Calculated properties

compound; space group; system; experiment; theory; remark; result
beta-GaS; P63/mmc; -; formation enthalpy -194.1 kJ/mol, or -1.006 eV/atom (298 K); r2SCAN+rVV10; -; formation enthalpy -0.77 eV/atom
MgHgSe2; Pmn21; temperature: 600, bands: hse06, carriers: electrons, doping: 19; -; AMSET without the carriers' screening of phonons (r2SCAN's bands fitted to HSE06's, with spin-orbit coupling); -; "AMSET-predicted Seebeck coefficient α at 600 K for 10¹⁹ cm⁻³ electron doping -158 μV/K; peak n-type thermoelectric power factor S²σ at 600 K from AMSET 2.6 μW/(cm K²); (S²σ)_max along the best-performing axis (n-type, T = 600 K, AMSET) 3.0 μW/(cm K²); AMSET n-type PF_best/PF_worst at 600 K and the optimal doping for the best axis 1.3; peak n-type ZT at 600 K with an assumed lattice thermal conductivity 0.14"
Bi5Fe2O12; #12; (11-1) surface; -; DFT-r2SCAN; -; VBM depth below vacuum 4.86 eV
SnSbTe3; #11; -; -; vdW-DF-cx; -; net magnetic moment μ 0.00 μ_B/atom
Mg2CdIn5; Pbam; -; -; DFT-r2SCAN; -; V/N 23.6 Å^3/atom
CrPTe3; #12; -; -; r2SCAN+rVV10; without scattering by spins; "r2SCAN-BTE κl ∥ a at 300 K 0.99 W/(m·K); b-axis lattice thermal conductivity at 300 K from the Boltzmann transport equation with r2SCAN 2.39 W/(m·K); lattice thermal conductivity along [001] at 300 K obtained by solving the BTE with r2SCAN force constants 2.40 W/(m·K); r2SCAN-BTE orientationally averaged lattice thermal conductivity at 300 K in the isotopically pure limit 1.83 W/(m·K); r2SCAN-BTE phonon thermal conductivity at 300 K, maximised over all directions 2.40 W/(m·K)"
ZnAl2GeN4; #121; -; -; strained cells' stresses (r2SCAN+rVV10); -; longitudinal (P-wave) modulus fed into AMSET 358 GPa
TiTe3; P21/m; -; -; rev-vdW-DF2; -; formation enthalpy -0.51 eV/atom